r²SCAN on r²SCAN+rVV10 geometries predicts that an F atom (bonded to Ti, and to Hf of the surface) of intact adsorbed TiF4 on HfO2 (amorphous, 6.7 surface OH per nm²) (adsorbed at a surface density of 0.84 × 10¹⁴ per cm²) (remark: one small patch, and a learned potential made the glass; partly dissociated, with a bond stretched by over 18%; a bond of the surface opens) has an initial-state Bader charge of F (no core hole) of -0.75 e, a net Bader charge of the core-ionized fluorine atom, core-hole charge included of -0.01 e and an increase in the adsorbate's Bader electron population with the core hole (an overestimate of the charge transfer) of 0.21.
r²SCAN on r²SCAN+rVV10 geometries gives an F atom (bonded to Si; the higher in binding energy of 2 such) of intact adsorbed SiF4 on bare (0001) β-Si3N4 (adsorbed at a surface density of 0.67 × 10¹⁴ per cm²) (remark: the surface is metastable, as it has a lower form; partly dissociated, with a bond stretched by over 18%; at best metastable, as a reacted form is lower) an initial-state Bader charge of F (no core hole) of -0.82 e, a net Bader charge of the core-ionized fluorine atom, core-hole charge included of 0.01 e and an increase in the adsorbate's Bader electron population with the core hole (an overestimate of the charge transfer) of 0.18.